Simulation summary

| Compound | Symmetry | Case | Method | Remark | Result |
|---|---|---|---|---|---|
| monoclinic ZrO2 | P21/c | Sr on Zr's site, net spin 1 μB at charge +1 and 0 μB at charge 0 | HSE | the same atoms are lower as another defect; the host also self-traps holes; such energies were too low in their lab check | Franck-Condon photoionization energy for hole release from charge +1 2.30 eV |
| MoSi2 (molybdenum disilicide) | I4/mmm | oxygen trapped by the molybdenum vacancy, O adjacent to 3 Si | PBEsol on rescaled r2SCAN geometries | not checked against measurements | interstitial O–vacancy binding energy without zero-point correction (positive = attractive) 3.11 eV; vacancy trap binding energy for the oxygen interstitial (attraction positive, r2SCAN ZPVE included) 3.12 eV |
| hydrolytic Si-O bond cleavage in Si(SiH3)3-OH, representing silicon, by water in water | - | 3 further explicit waters, in pure water, a second alternative to the lowest path found, associative path | r2SCAN-D4/SMD//B3LYP-D4 | this method missed its lab check | activation free energy at 25 °C (largest rise from the reactants or any earlier minimum) 93.2 kJ/mol |
| a-InGaO (In:Ga = 1:5) | - | Ga atom (bonded to 5 O; 3.63 Å from the defect) at interstitial H (charge -1; as a hydroxyl; nearest metals In at 2.5 Å, Ga at 2.6 Å, Ga at 2.6 Å, In at 3.0 Å and Ga at 3.2 Å) | r²SCAN | not checked against measurements; a learned potential made the glass; metals trap two of the electrons, and in HSE06 such forms are almost never as stable as charge +1; without the cell's charged background, about 0.2 eV higher per unit of positive charge; with the core hole its sign may differ | initial-state Ga 1s core-level shift (CLS) from the mean Ga binding energy in the defect-free film 0.79 eV; initial-state ΔBE(Ga 1s) vs. the same atom without the defect 0.02 eV |
| W2C (tungsten semicarbide) | P-31m | fluorine trapped by the tungsten vacancy, relative to the vacancy-free host, F adjacent to 3 W and 1 C, HF as F source and H2 as by-product, pure W as reservoir for the removed W | RPBE on rescaled r2SCAN geometries | not checked against measurements | solution energy without ZPE correction 2.79 eV; heat of solution with the ZPE correction calculated in r2SCAN 2.74 eV |
| an O vacancy near the interface of nitrided SiO2 on the polar faces of 4H-SiC | - | 0.6 Å into the amorphous SiO2 from interface 2, the C face, (000-1), of 4H-SiC against nitrided SiO2, total charge 0, reaction: Si-C + H2O → Si-OH + H-C | r2SCAN+rVV10 + transition-state theory with a kT/h prefactor | one path at one site in one model; an end point may not be fully relaxed; may include a change elsewhere in the stack; not checked against measurements | log10 of the ZPE-corrected reverse rate constant in s⁻¹ at 125 °C -11.5; log10 of the ZPE-corrected reverse rate constant in s⁻¹ at 400 °C -1.3 |
| 3C-silicon carbide | F-43m | Mo_Si, overall spin moment 1 μB when the defect charge is +1, 2 μB when it is 0 | HISS | - | generalised configuration coordinate offset ΔQ between the +1 and 0 charge states 0.61 amu^½ Å; max. atomic displacement, +1/0 0.05 Å |
| amorphous Ga-Zn oxide (Ga:Zn = 1:5) | - | O atom (bonded to 1 Ga and 3 Zn at 1.95 to 2.03 Å), defect-free, quenched sample 3 | r²SCAN | such values missed their lab check; a learned potential made the glass | ¹⁷O quadrupolar coupling constant C_Q 2.01 MHz; η (EFG) 0.63 |
| cubic BAs | F-43m | K migration by the interstitial mechanism, path: the lowest for long-range travel, charge +1 | HSE | not checked against measurements | lowest eigenvalue of the saddle-point elastic dipole tensor relative to the orientation-averaged ground state (positive for lattice expansion) -11.8 eV; middle eigenvalue of ΔP = P_saddle − ⟨P_ground state⟩, with ⟨ ⟩ the average over orientations (positive for lattice expansion) -6.1 eV; ΔP_max, largest principal elastic dipole of the transition state after subtracting the orientation-averaged ground-state dipole (positive for dilatation of the crystal) 20.8 eV |
| transition state of the gas-phase protolysis SiH(N(CH3)2)3 + CH3SH → SiH(N(CH3)2)2(SCH3) + HN(CH3)2 | - | reaction path with spin multiplicity 1 | ωB97X-D3(BJ) | - | breaking Si–N bond length 1.86 Å; Si–N Mayer BO (bond being broken) 0.77; breaking H–S bond length 1.93 Å; H–S Mayer BO (bond being broken) 0.43; interatomic distance R(Si-S) of the incipient bond 3.05 Å; Mayer bond order (MBO) of the Si–S bond being formed 0.34 |
| amorphous InGaZnO_x (In/Ga/Zn molar ratio 1/2/1) | - | O atom (bonded to 1 In, 1 Ga and 1 Zn; 3.74 Å from the defect) at an O vacancy (charge 0; the missing O was bonded to 1 In and 2 Ga; nearest metals Ga at 1.5 Å, Ga at 1.8 Å, In at 2.9 Å, In at 2.9 Å and Zn at 3.2 Å) | HSE06 on r2SCAN geometries | such values missed their lab check; a learned potential made the glass | ¹⁷O quadrupolar coupling constant C_Q 5.04 MHz |
| a-InGaO (In:Ga = 1:1) | - | random O atom, without defects | LAK with a full core hole on r2SCAN geometries | such values missed their lab check; a learned potential made the glass | center of gravity of the O K-edge absorption spectrum between 528 and 548 eV (broadened by 1 eV, calibrated against the measured peak of ZnO, highest of 64 sites) 539.05 eV; 1-sigma spread of the intensity-weighted mean energy of the O K-edge absorption over 64 sites 0.27 eV; centroid of the O K-edge X-ray absorption spectrum from 528 to 548 eV, broadened by 1 eV, aligned to the experimental peak of ZnO and averaged over the 15 O sites coordinated by 2 In and 1 Ga 538.52 eV; centroid of the O K-edge X-ray absorption spectrum from 528 to 548 eV, broadened by 1 eV, aligned to the experimental peak of ZnO and averaged over the 12 O sites coordinated by 2 In and 2 Ga 538.64 eV; spectral center of mass of the oxygen K-edge XAS within 528–548 eV, after 1 eV broadening and alignment to the measured ZnO peak, mean over the 7 oxygen sites 3-fold coordinated by indium 538.16 eV; centroid of the O K-edge X-ray absorption spectrum from 528 to 548 eV, broadened by 1 eV, aligned to the experimental peak of ZnO and averaged over the 6 O sites coordinated by 3 In and 1 Ga 538.41 eV |
| quartz (silicon dioxide) | P3221 | nearest-neighbor Al_Si–S_O pair, minimum-energy configuration at every charge state | HSE | the supercell may bias an open shell's anisotropy; not checked against measurements | (0/-1) charge transition level above the VBM at -1.5% hydrostatic volume change 2.977 eV; (0/-1) charge transition level above the VBM at +1.5% hydrostatic volume change 2.927 eV; CTL (0/-1) referenced to the valence band edge, -2% in-plane biaxial strain on (001) 3.021 eV; CTL (0/-1) referenced to the valence band edge, +2% in-plane biaxial strain on (001) 2.865 eV; CTL (0/-1) from the valence band edge at -1% strain, [100] uniaxial loading, most favourable orientation 2.975 eV; CTL (0/-1) from the valence band edge at +1% strain, [100] uniaxial loading, most favourable orientation 2.927 eV |
| non-crystalline SiOₓ of composition x = 1.5 (Si44O66 cell) | - | reaction Si-Si + H2 → Si-H + H-Si of one molecule with one Si-Si bond, d(Si–Si) = 2.36 Å, bond selected for a low-lying TS and product, attacked Si bonded to 2 O + 2 Si, leaving Si bonded to 2 O + 2 Si, angles 100°, 101°, 108° to the bond | PBE0-D3(BJ) on r2SCAN+rVV10 geometries | barely checked against measurements; the glass is a bond-switching model; other bonds change too; probably about 0.2 eV too low, to judge by coupled cluster on molecules; the highest of 2 saddles | ETS (vs. free gas + empty glass) 1.76 eV; Ea (from the molecule's lowest state next to the bond) 1.49 eV |
| elementary step Al(CH3)3* → Al(CH3)2* + CH3* on NiAl(110) (Al/Ni termination) precovered with 1.2 N,N'-diisopropylacetamidinate per nm² | - | 1.64 nm² cell, iPr-amd: N,N'-diisopropylacetamidinate | r2SCAN+rVV10//rev-vdW-DF2 | the same calculation in rev-vdW-DF2 missed its lab check on clean surfaces' barriers; the saddle has no imaginary mode on a rigid slab | reverse barrier height, Eb,rev, from products at infinite separation on the surface 0.39 eV |
| Si(CH3)3(N(C(CH3)(NCH3))(CH3)) adsorbed on Ni(111) | - | - | detailed balance with unit sticking on r2SCAN+rVV10//rev-vdW-DF2 | the same calculation in rev-vdW-DF2 missed its lab check on binding energies | log10 of the rate constant for desorption in s⁻¹ at 200 °C 2.0; log10 of the rate constant for desorption in s⁻¹ at 300 °C 5.4; log10 of the rate constant for desorption in s⁻¹ at 400 °C 7.8 |
| non-crystalline In2O3 | - | O atom (neighbours In at 2.05 Å (which has 6 O), In at 2.14 Å (6 O), In at 2.24 Å (7 O), In at 2.57 Å (6 O)), pristine structure from quench run 6, 1 eV line broadening, absolute energy scale set by the measured peak of ZnO | LAK with a full core hole on r2SCAN geometries | such values missed their lab check; a learned potential made the glass | rising-edge energy at 0.25 Mb in the O K-edge absorption spectrum 531.51 eV; O K-edge absorption centroid position in the 528–548 eV window 538.11 eV; O K-edge XAS peak position (1st of 2 peaks) 533.4 eV; E_peak (O K-edge XAS, 2nd of 2 peaks) 537.8 eV |
| 2H-WSe2 | P63/mmc | Cl on Se's site next to Ta on W's site, 2H polytype, at the measured lattice, charge 0, Cs symmetry, atom: the defect's Cl, with 2 W and 1 Ta as neighbours | r²SCAN | - | highest local vibrational mode (LVM) frequency with only this atom allowed to move 281 1/cm; second-highest vibrational wavenumber from the single-atom partial Hessian (all other atoms frozen) 274 1/cm; Einstein wavenumber along the softest principal axis (all other atoms fixed) 269 1/cm |
| hydroxylated (-111) surface of monoclinic HfO2 with 2.3 terminal OH/nm² and 2.3 bridging OH/nm² | - | band of the antisymmetric Hf-O stretch of O bonded to three Hf and Si (one mode per cell) at the reacting site after the step O-H* + SiH3(NSi2H6) → O-SiH3* + disilazane, in-plane cell area of 1.3 nm² | r2SCAN+rVV10 | the product may have lower forms; less sure, as it couples to atoms that were held | participation of the named motion in the band 56 % |
| Ga adatom on porous free-standing graphene lacking one six-atom ring, the 6 dangling-bond edge atoms each capped by one F | - | at the site where it adsorbs | r2SCAN+rVV10 | - | Bader charge on the Ga atom 0.67 e; Hirshfeld atomic spin moment, Ga 0.10 μB; total magnetic moment 1 μB; minimum Ga–C distance 2.26 Å |
| bare AlN(10-10) surface | - | C atom (in C2H5; bonded to 3 H and C) of reacted GaEt3 (split into C4H10Ga (on Al and N) and C2H5 (on Al)), surface coverage 1.08 nm⁻² | r2SCAN ΔSCF on r2SCAN+rVV10 geometries | its lab check passed, but had no case like this; other products may be lower | BE(C 1s) relative to E_vac of the surface prior to adsorption (single-line experimental calibration) 289.32 eV |
| Ir (iridium) | Fm-3m | Ar_i, most favorable site, Ar coordination: 4 Ir, reference state: Ar(g) | r²SCAN | not checked against measurements; the small cell strains the interstitial, raising its energy | solution energy without ZPE correction 15.71 eV; ZPE-corrected solution energy 15.79 eV |
| RhSi (rhodium silicide) | Pnma | platinum impurity atoms dissolved, Δμi ≤ 0 and vacancy E_f ≥ 0 as the only bounds on the rich limits, no limits from other compounds | PBEsol on r2SCAN geometries | not checked against measurements | Rh-rich equilibrium activation enthalpy of interstitial diffusion, with its most stable site as the zero of energy 3.45 eV; Si-rich equilibrium activation enthalpy of interstitial diffusion, with its most stable site as the zero of energy 5.22 eV |
| chlorinated rutile TiO2(110), with 2.6 terminal Cl and 2.6 bridging Cl per nm² | - | etch step *TiCl2 + HF(g) → *TiCl2-F + H (on 1 O), where F is shared with Ti (HF splitting its H-F bond), at a site where one Ti atom starts bonded to O at 1.83, O at 1.84, O at 1.96, O at 2.01, Cl at 2.47, Cl at 2.50 Å, 1.15 nm² cell | HSE06-D3(BJ)//r2SCAN+rVV10 | not checked against measurements; a higher saddle may lie on the way; includes the strain of a crowded layer; other bonds change too; sensitive to the slab's thickness; the product isn't quite the equation's; the saddle covers only a later part of the step; the saddle covers only part of the step | reverse activation energy 1.27 eV |
| β-gallium(III) oxide | - | nearest-neighbor N_O–V_O pair, O sites with 4 Ga ligands, mean bond length 2.01 Å, and 3 Ga ligands, mean bond length 1.87 Å, net spin moment 0 μB when the charge is +3 and 1 μB when it is +2 | r²SCAN | the pair isn't bound at some charges; one charge would lose its carrier to a band | generalised configuration coordinate offset ΔQ between the +3 and +2 charge states 4.05 amu^½ Å; max. atomic displacement, +3/+2 0.57 Å |
| intermetallic Ru2Al3 | I4/mmm | Nb_Al, most stable of the symmetry-inequivalent sites, chemical-potential limits from the pure elements or the onset of spontaneous vacancies, other compounds neglected | RPBE on r2SCAN geometries | not checked against measurements | dissolution energy of Nb from bulk Nb (Ru-rich) -0.98 eV; dissolution energy of Nb from bulk Nb (Al-rich) 0.14 eV |
| an O vacancy near the interface of monoclinic ZrO2(001) on amorphous SiO2 | - | 6.2 Å into the amorphous SiO2 from interface 2, at a site bonded to 2 Si | r²SCAN | one site in one model; a metastable level in HSE06; includes a wider rearrangement of the stack; the same calculation in HSE06 missed its lab check | (+1/0) charge transition level above the VBM of monoclinic ZrO2 1.58 eV |
| InP (indium(III) phosphide) | - | Si_P, charge 0, spin 1/2, about Cs symmetry, nucleus: P with 4 In at 2.56 to 2.57 Å, 4.2 Å from the atom with the most spin, mean of 2 alike | DD-PBE0 on HSE06 geometries | sensitive to the k-mesh | ∫(ρ↑ − ρ↓) dV over the atom's Voronoi cell 0.052 electrons |
| AlCl* on Al/Cu-terminated η2-CuAl(001) (b < c < a) | - | in-plane cell area 1.23 nm² | rev-vdW-DF2 | - | work function at a coverage of 0.8 per nm² 4.32 eV; work function at a coverage of 1.6 per nm² 4.83 eV; mean Bader partial charge summed over each adsorbate, at 1.6 adsorbates per square nanometer -0.04 e; work function at a coverage of 2.4 per nm² 4.83 eV; mean Bader partial charge summed over each adsorbate, at 2.4 adsorbates per square nanometer -0.07 e; work function at a coverage of 3.2 per nm² 5.30 eV |
| a-InGaZnO4 (cooling rate 3 K/ps) | - | O atom (neighbours Ga at 2.11 Å (which has 5 O), In at 2.16 Å (5 O), In at 2.18 Å (5 O), In at 2.20 Å (6 O); 3.09 Å from the defect) at an O vacancy (charge +2; the missing O was bonded to 1 Ga and 2 Zn; nearest metals Zn at 2.1 Å, Ga at 2.1 Å, Zn at 2.9 Å, In at 2.9 Å and Ga at 3.1 Å) | r²SCAN | such values missed their lab check; a learned potential made the glass; includes a lasting rearrangement of the glass | ¹⁷O quadrupolar coupling constant C_Q -1.49 MHz; η (EFG) 0.81 |
| F* on Sc-terminated ScSi(010) | - | c shortest, b longest, 1.7 F atoms per nm², ground-state site | r2SCAN+rVV10 on rescaled rev-vdW-DF2 geometries | the same calculation in rev-vdW-DF2 missed its lab check on pure metals | E_ads of F vs. HF(g) − ½ H2(g), negative if exothermic -2.45 eV |
| TaN (tantalum mononitride) | P-62m | helium trapped by the nitrogen vacancy, He with 3 Ta and 1 N neighbors | r²SCAN | - | minimum He-Ta distance 1.77 Å; minimum He-N distance 1.94 Å; He offset from the closest perfect-lattice N position (a vacancy) 1.11 Å |